DFT results

When cubic perovskite BaMoO3 (Pm-3m) is calculated with HSE12s, the density of states within about 0.2 eV of the Fermi level is 0.326 states/eV per atom.
We ran PBEsol on Cu<sub>2</sub>TiTe<sub>3</sub> (Imm2, No. 44) (remark: doubtful: the gap is so narrow that the bands may be crossed or inverted) and found that its computed smallest direct gap is 0.428 eV.